[vdW-DF2] TiPtTe4 (space group P2/m, No. 10), at 6 GPa: magnetic moment per atom = 0.03 Bohr magnetons per atom
[PBE] Cd4S3Te (space group Amm2, No. 38), +3% biaxial strain in the (010) plane, other dimensions held (remark: doubtful: the gap is so narrow that the bands may be inverted): CBM effective mass = 0.07 mₑ
[PET-MAD-S 1.6 (machine-learned potential)] Sn2GeSiO8 (space group C2/m, No. 12): atomic volume = 10.3 Å³ per atom
[AM05] Co2PtNi5 (space group P4/mmm, No. 123): calculated bandgap energy = 0.00 eV
[MACE-MPA-0+D3(BJ) (machine-learned potential)] HfZrGe2O8 (space group I-4) (remark: without LO-TO splitting): highest phonon wavenumber at q = 0 (without LO–TO splitting) = 743 cm^-1
[PBEsol] La2CoHfO6 (space group P4/mmm, No. 123): unit cell dimension a = 3.975 angstrom, cell length c = 7.837 angstrom, density = 8.196 g/cm3, average nearest-neighbor distance ⟨dNN⟩ = 2.080 angstrom
[revTPSS] LaBiAl2O6 (space group I-42m, No. 121): heat of formation = -2.79 eV atom⁻¹
[rSCAN] NiCr2O4 (nickel chromite) (space group Fd-3m, No. 227): magnetic moment per atom = 0.57 Bohr magnetons per atom; vs measured: saturation moment per atom 0.0471 μB (spinel, 4 K)